Simulation summary

IrCoSi4 in P4/mmm / PET-OMat-S (machine-learned potential) / lowest optical phonon at the zone centre (negative if imaginary): 132.5 cm⁻¹
ordered Ba0.5Sr0.5ZrSe3 in P-6m2 / SevenNet-0 (machine-learned potential) / lowest optical phonon at the zone centre (negative if imaginary): -56.90 cm⁻¹
LiMg7 in P-6m2, +1% biaxial strain in the (0001) plane / CHGNet 0.3.0 (machine-learned potential) / lowest optical phonon at the zone centre (negative if imaginary): 73.36 cm⁻¹
CaPbHf2O6 in P4/mmm / r2SCAN meta-GGA / lowest optical phonon at the zone centre (negative if imaginary): -144.8 cm⁻¹
Cs2YAgF6 in Fm-3m / DFT (PBE) / lowest optical phonon at the zone centre (negative if imaginary): 17.09 cm⁻¹ / mean electronic relative permittivity: 2.441 / long-wavelength refractive index (mean over directions): 1.562 / birefringence (extraordinary less ordinary index): 0.000
Ba2SnTiO6 in P4/mmm, +4.5% biaxial strain in the (001) plane / DFT (PBE) / lowest optical phonon at the zone centre (negative if imaginary): -279.2 cm⁻¹
MnSe in P63/mmc, external pressure of 4 GPa / r2SCAN meta-GGA (remark: not the ground state; doubtful: it relaxed to a cell whose proportions differ from the given one's by over 8%) / lowest optical phonon at the zone centre (negative if imaginary): 50.98 cm⁻¹
ordered W0.5Mo0.5 in Cmme, +2% (010) biaxial strain / r2SCAN meta-GGA / lowest optical phonon at the zone centre (negative if imaginary): 94.26 cm⁻¹
In2CTe in R3m, -2% biaxial strain in the (0001) plane / DFT (PBE) / lowest optical phonon at the zone centre (negative if imaginary): 55.42 cm⁻¹
ordered Sn0.25Ge0.25Si0.5O2 in P2/m, +3% [010] uniaxial strain, lateral dimensions fixed / DFT (PBE) / lowest optical phonon at the zone centre (negative if imaginary): 141.2 cm⁻¹ / mean electronic relative permittivity: 4.254 / long-wavelength refractive index (mean over directions): 2.062
ZrPI, freestanding sheet, biaxial strain ε_∥ = +2% / DFT (PBEsol) / lowest optical phonon at the zone centre (negative if imaginary): 87.24 cm⁻¹
ZnSc2S2Se2 in Cmm2 / DFT-LDA / lowest optical phonon at the zone centre (negative if imaginary): 35.48 cm⁻¹